Computed values

HF2⁻-mediated Al–N bond scission in the AlN model cluster Al(OH)F(H2O)-NHAl(OH)2(H2O) in water, 3 further explicit waters, etchant at 1 mol/L, a path on which the metal first binds the new group; B3LYP-D4/C-PCM (remark: this method missed its lab check; rough, as its top isn't a saddle; the metal has fewer neighbors than in many solids, so may react far more easily than its film; the metal may hold too few waters; ωB97M-V's barriers on metals are below measured ones; forms with a further bridge, which can be much lower, were left out); ΔG(lower → upper point) at T = 25 °C using the barrier-determining pair from ωB97M-V 39.6 kJ/mol
the aqueous cleavage of the Cd-Te bond of Cd(OH)(H2O)2-TeH (a cluster model of CdTe) by water, 3 further explicit waters, in pure water, hydrolysis; B3LYP-D4/C-PCM (remark: this method missed its lab check; the metal has fewer neighbors than in many solids, so may react far more easily than its film; the metal may hold too few waters; ωB97M-V's barriers on metals are below measured ones); ΔG(lower → upper point) at T = 25 °C using the barrier-determining pair from ωB97M-V 73.4 kJ/mol
reaction in which HO2⁻ in water oxidizes the silicon–silicon bond of the Si model cluster Si(SiH3)F2-SiH3, 4 further explicit waters, etchant at 1 mol/L, multistep oxidation; B3LYP-D4/C-PCM (remark: this method missed its lab check; a deeper minimum may come first, from which it would be higher); ΔG(lower → upper point) at T = 25 °C using the barrier-determining pair from ωB97M-V 22.4 kJ/mol
the aqueous cleavage of the Ge-Si bond of Ge(OH)F2-SiH3 (a cluster model of SiGe) by F⁻, 3 further explicit waters, etchant at 1 mol/L, associative path; B3LYP-D4/C-PCM (remark: this method missed its lab check; ωB97M-V's barriers for Ge and SiGe are far above those from measured etch rates); ΔG(lower → upper point) at T = 25 °C using the barrier-determining pair from ωB97M-V 177.4 kJ/mol
aqueous oxidation of the Si-Si bond of SiH-Si under the dimer of a nine-atom cage cut from Si(100) and capped with H (a cluster model of silicon) by peracetic acid, 3 further explicit waters, etchant at 1 mol/L, multistep oxidation; B3LYP-D4/C-PCM (remark: this method missed its lab check); ΔG(lower → upper point) at T = 25 °C using the barrier-determining pair from ωB97M-V 103.0 kJ/mol
Si-Br bond cleavage in Si(SiH3)3-Br (cluster model of halogen-etched Si) by aqueous HF2⁻, 1 further explicit water, etchant at 1 mol/L, associative path; B3LYP-D4/C-PCM (remark: this method missed its lab check; rough, as its top isn't a saddle; with so few waters the barrier may be far off); ΔG(lower → upper point) at T = 25 °C using the barrier-determining pair from ωB97M-V 35.3 kJ/mol
splitting of the silicon model compound SiF3-Si(OH)3 at the Si-Si bond by the OH⁻ anion in water, 3 further explicit waters, etchant at 1 mol/L, associative path; B3LYP-D4/C-PCM (remark: this method missed its lab check); ΔG(lower → upper point) at T = 25 °C using the barrier-determining pair from ωB97M-V 110.0 kJ/mol
HF-induced Nb–N bond rupture in the oxidized niobium nitride surface model NbO(OH)2-NHNbO(OH)2 under aqueous conditions, 3 further explicit waters, etchant at 1 mol/L, a path on which the metal first binds the new group; B3LYP-D4/C-PCM (remark: this method missed its lab check; the metal has fewer neighbors than in many solids, so may react far more easily than its film; the metal may hold too few waters; ωB97M-V's barriers on metals are below measured ones; forms with a further bridge, which can be much lower, were left out); ΔG(lower → upper point) at T = 25 °C using the barrier-determining pair from ωB97M-V 26.0 kJ/mol
Si-N bond breaking by 2 HF (aqueous, Si3N4 cluster model Si(NHSiH3)(OH)2-NHSiH3), 3 further explicit waters, etchant at 1 mol/L, its parts already together, associative path; B3LYP-D4/C-PCM (remark: this method missed its lab check; ωB97M-V's Si-N barriers are far below those from measured etch rates); ΔG(lower → upper point) at T = 25 °C using the barrier-determining pair from ωB97M-V 44.5 kJ/mol
wet-chemical Ge-Si bond oxidation in SiGe (GeH(SiH3)(OH)-SiH3 cluster) by aqueous H2O2 containing HF, 3 further explicit waters, etchant at 1 mol/L, its parts already together, multistep oxidation; B3LYP-D4/C-PCM (remark: this method missed its lab check; ωB97M-V's barriers for Ge and SiGe are far above those from measured etch rates); ΔG(lower → upper point) at T = 25 °C using the barrier-determining pair from ωB97M-V 63.8 kJ/mol
Al–N bond oxidation in Al(OH)2(H2O)-NH2 (AlN cluster model) by aqueous Br2, 3 further explicit waters, etchant at 1 mol/L, multistep oxidation; B3LYP-D4/C-PCM (remark: this method missed its lab check; the metal has fewer neighbors than in many solids, so may react far more easily than its film; the metal may hold too few waters; ωB97M-V's barriers on metals are below measured ones); ΔG(lower → upper point) at T = 25 °C using the barrier-determining pair from ωB97M-V 92.6 kJ/mol
combined attack of H3PO4(aq) and H3O⁺(aq) that cleaves the Si–N bond in silicon nitride modeled as the cluster Si(NHSiH3)(NH2)2-NH2, 3 further explicit waters, etchant at 1 mol/L, its parts already together, associative path; B3LYP-D4/C-PCM (remark: this method missed its lab check; ωB97M-V's Si-N barriers are far below those from measured etch rates); ΔG(lower → upper point) at T = 25 °C using the barrier-determining pair from ωB97M-V 39.9 kJ/mol
the aqueous cleavage of the Sn-O bond of Sn(OH)3-OIn(OH)2(H2O) (a cluster model of an oxide of In, Ga, Zn or Sn, such as IGZO or ITO) by F⁻, 3 further explicit waters, etchant at 1 mol/L, a path on which the metal first binds the new group; B3LYP-D4/C-PCM (remark: this method missed its lab check; the metal has fewer neighbors than in many solids, so may react far more easily than its film; the metal may hold too few waters; ωB97M-V's barriers on metals are below measured ones; forms with a further bridge, which can be much lower, were left out); ΔG(lower → upper point) at T = 25 °C using the barrier-determining pair from ωB97M-V 47.1 kJ/mol
F⁻-induced Ti–N scission under aqueous conditions in the TiF3-NH2 cluster model of an oxidized titanium nitride surface, 3 further explicit waters, etchant at 1 mol/L, a path on which the metal first binds the new group; B3LYP-D4/C-PCM (remark: this method missed its lab check; the metal has fewer neighbors than in many solids, so may react far more easily than its film; the metal may hold too few waters; ωB97M-V's barriers on metals are below measured ones); ΔG(lower → upper point) at T = 25 °C using the barrier-determining pair from ωB97M-V 41.0 kJ/mol
aqueous cleavage of the Sn-O bond of Sn(CH3)(OH)2-OSn(OH)2CH3 (a cluster model of a tin-oxo resist) by water, 3 further explicit waters, in pure water, hydrolysis; B3LYP-D4/C-PCM (remark: this method missed its lab check; the metal has fewer neighbors than in many solids, so may react far more easily than its film; the metal may hold too few waters; ωB97M-V's barriers on metals are below measured ones; forms with a further bridge, which can be much lower, were left out); ΔG(lower → upper point) at T = 25 °C using the barrier-determining pair from ωB97M-V 29.8 kJ/mol
aqueous cleavage of the Si-C bond of SiF3-CH2SiH3 (a cluster model of SiC or SiCO) by HF with H3O⁺, 3 further explicit waters, etchant at 1 mol/L, its parts already together, associative path; B3LYP-D4/C-PCM (remark: this method missed its lab check); ΔG(lower → upper point) at T = 25 °C using the barrier-determining pair from ωB97M-V 163.3 kJ/mol